{"formula": "InGeS₃", "sg": "C2/m", "xc": "HSE06 + SOC", "undoped Seebeck coefficient with scattering by density of states (900 K) [μV/K]": -772}
{"formula": "Sr₆GaN₅", "sg": "P6₃/mcm", "xc": "HSE06 + SOC", "undoped Seebeck coefficient with scattering by density of states (900 K) [μV/K]": -636}
{"formula": "Ge₄SeS₃", "sg": "Pm", "xc": "HSE06 + SOC", "undoped Seebeck coefficient with scattering by density of states (600 K) [μV/K]": -474, "undoped Seebeck coefficient with scattering by density of states (900 K) [μV/K]": -389}
{"formula": "Cu2GaAlSe2S2", "sg": "C2", "xc": "r2SCAN + SOC", "undoped Seebeck coefficient with scattering by density of states (900 K) [μV/K]": -722}
{"formula": "MgNi₃B₂", "sg": "P6₄22", "xc": "r2SCAN + SOC", "remark": "The undoped crystal's own electrons and holes change the coefficient by 10 μV/K or more up to 10²¹ per cm³ at 300 K, up to 10²¹ at 600 K and up to 10²¹ at 900 K, and the second set's often at heavier doping and lower temperature too. Those values hang on the overlap, and on giving electrons and holes the same relaxation time. r2SCAN can close a real gap", "undoped Seebeck coefficient with scattering by density of states (300 K) [μV/K]": 15, "undoped Seebeck coefficient with scattering by density of states (600 K) [μV/K]": 12, "undoped Seebeck coefficient with scattering by density of states (900 K) [μV/K]": 9}
{"formula": "rock salt NdN", "xc": "HSE06", "undoped Seebeck coefficient with scattering by density of states (300 K) [μV/K]": -805, "undoped Seebeck coefficient with scattering by density of states (600 K) [μV/K]": -451, "undoped Seebeck coefficient with scattering by density of states (900 K) [μV/K]": -330}
{"formula": "skutterudite CoAs₃", "sg": "Im-3", "xc": "r2SCAN + SOC", "remark": "The undoped crystal's own electrons and holes change the coefficient by 10 μV/K or more up to 10¹⁹ per cm³ at 600 K and up to 10¹⁹ at 900 K, and the second set's often at heavier doping and lower temperature too. Those values hang on the gap, and on giving electrons and holes the same relaxation time. r2SCAN usually makes a gap too narrow. HSE06 gives these bands a gap of 0.58 eV", "undoped Seebeck coefficient with scattering by density of states (300 K) [μV/K]": 187, "undoped Seebeck coefficient with scattering by density of states (600 K) [μV/K]": 79, "undoped Seebeck coefficient with scattering by density of states (900 K) [μV/K]": 56}
{"formula": "TiSnS₃", "sg": "Pnma", "xc": "r2SCAN + SOC", "remark": "The undoped crystal's own electrons and holes change the coefficient by 10 μV/K or more up to 10¹⁹ per cm³ at 600 K and up to 10²⁰ at 900 K, and the second set's often at heavier doping and lower temperature too. Those values hang on the gap, and on giving electrons and holes the same relaxation time. r2SCAN usually makes a gap too narrow. HSE06 gives these bands a gap of 0.82 eV", "undoped Seebeck coefficient with scattering by density of states (300 K) [μV/K]": 548, "undoped Seebeck coefficient with scattering by density of states (600 K) [μV/K]": 287, "undoped Seebeck coefficient with scattering by density of states (900 K) [μV/K]": 198}
{"formula": "ReO3-type WO₃", "xc": "HSE06 + SOC", "undoped Seebeck coefficient with scattering by density of states (900 K) [μV/K]": -823}
{"formula": "Ag₃Sn₂Ge₃P₆", "sg": "I-43m", "xc": "HSE06 + SOC", "undoped Seebeck coefficient with scattering by density of states (300 K) [μV/K]": -748, "undoped Seebeck coefficient with scattering by density of states (600 K) [μV/K]": -326, "undoped Seebeck coefficient with scattering by density of states (900 K) [μV/K]": -168}
{"formula": "maldonite (Au₂Bi)", "xc": "r2SCAN + SOC", "remark": "The undoped crystal's own electrons and holes change the coefficient by 10 μV/K or more up to 10²¹ per cm³ at 300 K, up to 10²¹ at 600 K and up to 10²¹ at 900 K, and the second set's often at heavier doping and lower temperature too. Those values, of which some even have their sign reversed, hang on the overlap, and on giving electrons and holes the same relaxation time. r2SCAN can close a real gap", "undoped Seebeck coefficient with scattering by density of states (300 K) [μV/K]": -3, "undoped Seebeck coefficient with scattering by density of states (600 K) [μV/K]": -7, "undoped Seebeck coefficient with scattering by density of states (900 K) [μV/K]": -12}
{"formula": "YCu₂ScO₂Se₂", "sg": "P4mm", "xc": "r2SCAN + SOC", "remark": "The undoped crystal's own electrons and holes change the coefficient by 10 μV/K or more up to 10¹⁸ per cm³ at 900 K, and the second set's often at heavier doping and lower temperature too. Those values hang on the gap, and on giving electrons and holes the same relaxation time. r2SCAN usually makes a gap too narrow. HSE06 gives these bands a gap of 2.10 eV", "undoped Seebeck coefficient with scattering by density of states (600 K) [μV/K]": -228, "undoped Seebeck coefficient with scattering by density of states (900 K) [μV/K]": -333}
{"formula": "La2OTe2", "sg": "Ibam", "xc": "r2SCAN + SOC", "remark": "The undoped crystal's own electrons and holes change the coefficient by 10 μV/K or more up to 10¹⁸ per cm³ at 600 K and up to 10¹⁹ at 900 K, and the second set's often at heavier doping and lower temperature too. Those values, of which some even have their sign reversed, hang on the gap, and on giving electrons and holes the same relaxation time. r2SCAN usually makes a gap too narrow. HSE06 gives these bands a gap of 0.59 eV", "undoped Seebeck coefficient with scattering by density of states (300 K) [μV/K]": -130, "undoped Seebeck coefficient with scattering by density of states (600 K) [μV/K]": -125, "undoped Seebeck coefficient with scattering by density of states (900 K) [μV/K]": -128}
{"formula": "KAg₂SbS₄", "sg": "I-42m", "xc": "HSE06 + SOC", "undoped Seebeck coefficient with scattering by density of states (600 K) [μV/K]": -837, "undoped Seebeck coefficient with scattering by density of states (900 K) [μV/K]": -589}
{"formula": "BaIrIn₄", "sg": "Pmma", "xc": "HSE06 + SOC", "undoped Seebeck coefficient with scattering by density of states (300 K) [μV/K]": -18, "undoped Seebeck coefficient with scattering by density of states (600 K) [μV/K]": -23, "undoped Seebeck coefficient with scattering by density of states (900 K) [μV/K]": -25}
{"formula": "In₄SnS₈", "sg": "R3m", "xc": "r2SCAN + SOC", "remark": "The undoped crystal's own electrons and holes change the coefficient by 10 μV/K or more up to 10¹⁸ per cm³ at 600 K and up to 10¹⁹ at 900 K, and the second set's often at heavier doping and lower temperature too. Those values, of which some even have their sign reversed, hang on the gap, and on giving electrons and holes the same relaxation time. r2SCAN usually makes a gap too narrow. HSE06 gives these bands a gap of 1.26 eV", "undoped Seebeck coefficient with scattering by density of states (600 K) [μV/K]": -539, "undoped Seebeck coefficient with scattering by density of states (900 K) [μV/K]": -332}